With DFT (PBEsol), we obtain for In2GaPSb2 [I-4m2] (remark: without LO-TO splitting) an ω_max(Γ) of 284 cm⁻¹.